| Compound | Space group | System | Functional | Remark | ⁸⁹Y Fermi contact coupling a_iso [MHz] | ⁸⁹Y uniaxial hyperfine constant (A∥ − a_iso)/2 [MHz] |
|---|---|---|---|---|---|---|
| cubic Y2O3 | Ia-3 | interstitial O, charge -1, spin 1/2, about C1 symmetry, nucleus: Y with 7 O at 2.26 to 2.38 Å, 2.26 Å from the atom with the most spin, mean of 2 alike | DD-PBE0 on HSE06 geometries | this charge is never the stable one; the isotropic part lacks core polarization | 7.51 | -0.62 |